Calculations on Ag2 Ba1 Eu1 F2 S2 in No. 99 with r²SCAN yield a real part of the relative permittivity at 633 nm of 5.7 and an absorptive part ε2 of the complex permittivity for 633 nm light of 0.39.